First-principles data

## Ca2HN (#227), (110) surface plane, 8.8 Å film
HSE12s results
calculated minimum direct band gap: 1.471 eV